Computed values

With PBE+D3(BJ), we obtain for CaZn₂ [P6/mmm] (+2% (0001) biaxial strain, out-of-plane dimension fixed) a DOS within ~0.2 eV of EF of 0.683 states/eV per atom and a ⟨vF⟩ of 5.957 10⁵ m/s.
With DFT-PBE, we obtain for NiSnAs₂ [R3m] (under uniaxial strain of +1% in the [11-20] direction) a DOS within ~0.2 eV of EF of 0.635 states/eV per atom, a ⟨vF⟩ of 5.109 10⁵ m/s, an E(ε) − E(0) of 0.379 meV per atom and a uniaxial tensile stress (negative in compression) of 0.472 GPa.
Calculations on ScAuGe [P63mc] with PBE+SOC (remark: doubtful) yield a DOS within ~0.2 eV of EF of 0.173 states/eV per atom.
Calculations on C15 ZrV2 [Fd-3m] with DFT (LDA) yield a DOS within ~0.2 eV of EF of 1.826 states/eV per atom.
With DFT-r2SCAN, we obtain for a two-dimensional structure of PdNb₂S₃Se₃ (+1.2% in-plane biaxial strain) a DOS within ~0.2 eV of EF of 0.159 states/eV per atom, an E(ε) − E(0) of 3.120 meV per atom and a mean in-plane 2D stress (positive = tensile) of 1.298 N/m.
With RPBE, we obtain for TiWCu₂ [Pmm2] a DOS within ~0.2 eV of EF of 0.818 states/eV per atom and a ⟨vF⟩ of 3.710 10⁵ m/s.
Calculations on NbWCo₆ [P-6m2] (-1.2% isotropic strain within the (0001) plane) with r2SCAN+rVV10 yield a DOS within ~0.2 eV of EF of 0.888 states/eV per atom.
With DFT-r2SCAN, we obtain for IrCo₂NiAl₄ [Pmmm] (-1.5% isotropic strain within the (001) plane) a DOS within ~0.2 eV of EF of 0.286 states/eV per atom, a DOS spin polarization near EF of 27.24 % and a maximum local spin moment of 0.755 μ_B.
With DFT-PBEsol, we obtain for a sheet of MoZrS4 (on the lattice of HfZrS4) a DOS within ~0.2 eV of EF of 0.591 states/eV per atom, a DOS spin polarization near EF of 50.70 % and a maximum local spin moment of 1.357 μ_B.
Calculations on Ba₂Ag₂PBi [P-6m2] (+1.5% (11-20) biaxial strain, out-of-plane dimension fixed) with DFT-PBE (remark: doubtful) yield a DOS within ~0.2 eV of EF of 0.081 states/eV per atom.
Calculations on HfTi₂N₂O [I4mm] (-4.5% isotropic strain within the (001) plane) with DFT-PBE yield a DOS within ~0.2 eV of EF of 0.343 states/eV per atom.
Calculations on HfTiSiGe [Pmm2] (at p = 8 GPa) with DFT-PBE yield a DOS within ~0.2 eV of EF of 0.507 states/eV per atom.
Calculations on BaCaNb₂O₆ [P4/mmm] with revPBE (remark: doubtful) yield a DOS within ~0.2 eV of EF of 0.247 states/eV per atom.
With DFT-PBEsol, we obtain for IrRuNi₂Si₄ [Pm] a DOS within ~0.2 eV of EF of 0.350 states/eV per atom.
Calculations on ordered Mg₀.₇₅Zn₀.₂₅ [Pm-3m] with rev-vdW-DF2 yield a DOS within ~0.2 eV of EF of 0.402 states/eV per atom and a ⟨vF⟩ of 11.35 10⁵ m/s.
Calculations on MnP-type zirconium monotelluride (under uniaxial strain of +1% in the [100] direction) with TPSS yield a DOS within ~0.2 eV of EF of 0.390 states/eV per atom.
Calculations on V₂GaN [P6₃/mmc] (under uniaxial strain of +1% in the [0001] direction) with DFT-PBEsol yield a DOS within ~0.2 eV of EF of 0.790 states/eV per atom, an E(ε) − E(0) of 0.817 meV per atom and a uniaxial tensile stress (negative in compression) of 2.075 GPa.
With DFT (LDA), we obtain for Ti₂W₃Cu [C2] (at p = 12 GPa) a DOS within ~0.2 eV of EF of 0.983 states/eV per atom.
With DFT-r2SCAN, we obtain for ReSSe [P6₃mc] a DOS within ~0.2 eV of EF of 0.733 states/eV per atom.
Calculations on Nb₂MoCN₂ [P3m1] with DFT-PBEsol yield a DOS within ~0.2 eV of EF of 0.235 states/eV per atom, a directionally averaged bare plasma frequency of 2.376 eV, a basal-plane Drude plasma energy ħω_p of 2.683 eV, a c-axis unscreened plasma energy of 1.593 eV, an orientation-averaged ρλ product of 28.10 10⁻¹⁶ Ω m² and a resistivity–mean free path product in the basal plane of 22.41 10⁻¹⁶ Ω m².
Calculations on NbSSe [R3m] (+1.6% isotropic strain within the (0001) plane) with DFT-r2SCAN yield a DOS within ~0.2 eV of EF of 0.913 states/eV per atom and a ⟨vF⟩ of 2.224 10⁵ m/s.
Calculations on GdFe2Ge2 [I4/mmm] with DFT-r2SCAN yield a DOS within ~0.2 eV of EF of 0.586 states/eV per atom, a DOS spin polarization near EF of -42.57 % and a maximum local spin moment of 6.850 μ_B.
Calculations on PtCoO₂ delafossite with DFT-r2SCAN yield a DOS within ~0.2 eV of EF of 0.121 states/eV per atom.
Calculations on PtAgCu₂ [R3m] with DFT-PBE yield a DOS within ~0.2 eV of EF of 0.342 states/eV per atom and a ⟨vF⟩ of 8.753 10⁵ m/s.
Calculations on ordered W₀.₅Mo₀.₅O₃ [P4/mmm] (at p = 3 GPa) with DFT (LDA) yield a DOS within ~0.2 eV of EF of 0.077 states/eV per atom.
Calculations on SrHg2SnO5 [P3m1] with PBE+D3(BJ) (remark: doubtful) yield a DOS within ~0.2 eV of EF of 0.119 states/eV per atom.
Calculations on PdPt [Imm2] (on the lattice of NiPt) with DFT-PBEsol yield a DOS within ~0.2 eV of EF of 1.461 states/eV per atom.
Calculations on ordered Zr₀.₂₅Ti₀.₇₅Si [Pmmm] (under uniaxial strain of +1% in the [100] direction) with DFT-PBEsol yield a DOS within ~0.2 eV of EF of 0.574 states/eV per atom, an E(ε) − E(0) of 0.486 meV per atom and a uniaxial tensile stress (negative in compression) of 1.181 GPa.
With DFT-PBE, we obtain for CoIr₃Ni₂Si₃ [P3m1] (remark: doubtful) a DOS within ~0.2 eV of EF of 0.880 states/eV per atom.
Calculations on rutile CrO2 [P42/mnm] (-2.4% biaxial strain in the (110) plane) with DFT-PBE yield a DOS within ~0.2 eV of EF of 0.230 states/eV per atom, a DOS spin polarization near EF of 100 % and a maximum local spin moment of 2.237 μ_B.
Calculations on HfW₃Si₃Ge [Pm] with optB88-vdW yield a DOS within ~0.2 eV of EF of 0.454 states/eV per atom.
With GFN1-xTB (tight binding), we obtain for NbS [F-43m] a DOS within ~0.2 eV of EF of 5.025 states/eV per atom and a ⟨vF⟩ of 0.632 10⁵ m/s.